DFT results

Si(100)-(2×1):F with F–Si–Si–F dimers, surface Si atom (bonded to 3 Si, and to N of the adsorbate; 1.4 Å below the adsorbate-free surface's top heavy atom; one of 2 alike) beside reacted Zr(NMe2)4 (split into C4H12F2N2Zr (with F2 from the slab, with no bond to the surface) and 2 × C2H6N (on Si)), 0.85 nm⁻² coverage | PBEsol ΔSCF on r2SCAN+rVV10 geometries (remark: its lab check passed, but had no case like this; other products may be lower) | binding energy E$_b$ of the silicon 2p3/2 level with respect to the vacuum level of the surface without adsorbates (calibrated to one measured line) 106.12 eV | Si 2p3/2 core-level shift with respect to the substrate line 0.49 eV